Computed values

formula & symmetry & system & theory & remark & result & measured \\
\hline
tetragonal FeInO₄ & I4₁md & - & r²SCAN & - & magnetic moment 0.00 μB per atom & - \\
TaMn2S6 & C2/m & spins ferromagnetic & r2SCAN+D3(BJ) & - & magnetic moment 0.58 μB per atom & - \\
hexagonal LaCo & P6₃/mmc & under biaxial strain of +1% in the (0001) plane & PBEsol & - & lattice constant a 4.709 Å; lattice constant c 4.534 Å; density 7.544 g/cm³; mean distance to the nearest neighbour 2.607 Å; shortest distance from Co to its first shell of neighbours 2.267 Å; longest distance from Co to its first shell of neighbours 2.267 Å & - \\
orthorhombic CsBaI₃ & Cmcm & - & MACE-MPA-0 (machine-learned potential) & - & lowest optical phonon at the zone centre (negative if imaginary) 20.54 cm⁻¹ & - \\
HfPt2Se5Te & P3m1 & -1.5% biaxial strain in the (0001) plane & r2SCAN+rVV10 & - & strain normal to the (0001) plane 2.251 % & - \\
monoclinic BF₂ & P2₁/c & under 2 GPa pressure & HSE06+D3 & - & calculated band gap 6.79 eV & - \\
monoclinic NiPd₂ & C2/m & under 16 GPa pressure & r²SCAN & - & lattice constant a 8.838 Å; lattice constant b 2.677 Å; lattice constant c 7.067 Å; density 11.80 g/cm³; mean distance to the nearest neighbour 2.488 Å; mean distance from the Pd site to its first shell of neighbours 2.674 Å & - \\
monoclinic RuO₄ & C2/c & under biaxial strain of -2% in the (100) plane & GW (G0W0@r2SCAN) & - & calculated smallest direct gap 4.785 eV & - \\
orthorhombic ordered Hg₀.₈Zn₀.₂Se₀.₈Te₀.₂ & Imm2 & +2% (001) biaxial strain, out-of-plane dimension fixed & r²SCAN & - & energy relative to the unstrained cell 7.231 meV/atom; mean in-plane stress, positive in tension 1.927 GPa & - \\
tetragonal Fe₂AgMg₃ & P4/mmm & - & EAM (force field) & - & shear modulus (Hill average) 35.30 GPa; Young's modulus (Hill average) 94.56 GPa; elastic constant C11 168.8 GPa; elastic constant C12 51.05 GPa; elastic constant C13 80.95 GPa; elastic constant C33 122.2 GPa & - \\
hexagonal HfSiC₂ & P6₃mc & - & r²SCAN & - & density 7.303 g/cm³; mean distance to the nearest neighbour 1.947 Å; lattice constant a 3.360 Å; lattice constant c 10.73 Å; mean distance from the Hf site to its 4 nearest neighbours 2.117 Å & - \\
monoclinic Pb₄Si₇C & Pm & - & PBEsol & - & density of states within about 0.4 eV of the Fermi level 0.284 states/eV per atom & - \\
trigonal ordered MgS₀.₁₂₅Se₀.₈₇₅ & P3m1 & - & HSE06 & - & lattice constant a 4.196 Å; lattice constant c 27.03 Å; density 3.139 g/cm³; mean distance to the nearest neighbour 2.545 Å & - \\
hexagonal ordered Ti₂Al₀.₅Ga₀.₅C & P-6m2 & - & r²SCAN & - & density 4.709 g/cm³; mean distance to the nearest neighbour 2.294 Å; lattice constant a 3.064 Å; lattice constant c 13.54 Å; mean distance from the Ga site to its 12 nearest neighbours 2.944 Å & - \\
monoclinic ZrNb₂Si₃Ge₃ & C2 & - & AM05 & - & calculated band gap 0.00 eV & - \\
Hf4InC2Sb & P-6m2 & - & PBEsol & doubtful: the average over energy may be far from the value at the Fermi level itself, and can even change the other way & density of states within about 0.2 eV of the Fermi level 0.325 states/eV per atom & - \\
monoclinic Ca₅B₃O₉F & Cm & under +6.75% shear between [100] and [010] & HSEsol & - & calculated band gap 5.93 eV & - \\
Rh4Co5Ni & P-6m2 & +3% uniaxial strain along [11-20] & BEEF-vdW & - & magnetic moment 1.07 μB per atom & - \\
RuCrSb2 & Pmc21 & spins parallel & WC & - & density of states within about 0.4 eV of the Fermi level 0.619 states/eV per atom; spin polarisation near the Fermi level 0.77 %; largest spin moment on one atom 2.605 μB & - \\
cubic ordered GaAs₀.₇₅P₀.₂₅ & P-43m & - & PET-OMAD-S (machine-learned potential) & - & shear modulus (Hill average) 38.66 GPa; Young's modulus (Hill average) 97.26 GPa; elastic constant C11 101.2 GPa; elastic constant C12 49.79 GPa; elastic constant C44 50.83 GPa; Poisson's ratio (Hill average) 0.258 & - \\
orthorhombic CrSi₂ & Fddd & under +1.12% shear between [010] and [100] & TASK & doubtful & calculated band gap 0.19 eV & unstrained CrSi2 (C40, P6222): band gap = 0.35 eV (thermal gap, resistivity and Hall effect) \\
monoclinic TaNbCN & C2/m & - & r²SCAN & - & density 11.26 g/cm³; mean distance to the nearest neighbour 2.190 Å; lattice constant a 10.46 Å; lattice constant b 3.150 Å; lattice constant c 5.454 Å; β of the conventional cell 100.1 ° & - \\
trigonal TiO₂ & P3₁21 & - & PBEsol & - & electron effective mass 1.15 electron masses & TiO2 (anatase, I41/amd): electron mass = 1 m_e (single crystal) \\
Bi4S2TeSeCl4 & Cm & - & GLLB-SC & - & electron effective mass 0.54 electron masses & - \\